compound, space group, case, method, remark, surface energy σ [J/m^2]
NbPd7(100) surface, I4/mmm, film 9.8 angstroms in thickness, vdW-DF3-opt1, doubtful: it includes the strain energy of another functional's geometry, 2.16
ordered AgIn0.5Ga0.5SeTe(100) surface, C2, film 12.5 angstroms in thickness, HSE06, -, 0.51
K2NaNbSe4, I-42m, "(100) surface, 15.9 Å film", r2SCAN, "doubtful: the cells may differ in a second way, such as a distortion that only some of them made, so their differences needn't come from the stated change", 0.19
Hf6AlAs2, P-62m, "(10-10) surface, 12.5 Å film", HSE06, doubtful: it includes the strain energy of another functional's geometry, 1.86
HfTiCu(110) surface, P4/mmm, film 8.6 angstroms in thickness, r2SCAN, -, 2.07
CdCo2F6, P-31m, "(10-10) surface, 9.0 Å film", r²SCAN+rVV10, doubtful: it includes the strain energy of another functional's geometry, 0.97
LaScNi2Sn2(10-10) surface, P-3m1, film 7.6 angstroms in thickness, r²SCAN+SOC, doubtful: it includes the strain energy of another functional's geometry, 1.62
Ti6GaC(11-20) surface, R-3, film 11.6 angstroms in thickness, vdW-DF2, doubtful: it includes the strain energy of another functional's geometry, 1.77
MoCu(101) surface, P4/mmm, film 8.7 angstroms in thickness, SCAN+rVV10, doubtful: it includes the strain energy of another functional's geometry, 2.50
Ba6Sr8Ni(11-20) surface, R-3, film 11.3 angstroms in thickness, MACE-MPA-0 (machine-learned potential), -, 0.30
Cs2RbGaF6(110) surface, Fm-3m, film 6.5 angstroms in thickness, r2SCAN, -, 0.33
ScRhPtIn(100) surface, I-4m2, film 6.4 angstroms in thickness, HSE06, doubtful: it includes the strain energy of another functional's geometry, 1.59
CaZrP, P4/nmm, "(100) surface, 18.5 Å film", PBEsol, -, 1.31
ordered Cd0.5Zn0.5O(100) surface, Pna2_1, film 8.8 angstroms in thickness, HSE06, -, 0.84
Tl2PtCl4Br2(101) surface, I4/mmm, film 5.7 angstroms in thickness, r2SCAN, -, 0.08
Sr7Ca3, P-1, "(001) surface, 10.2 Å film", PBEsol, -, 0.50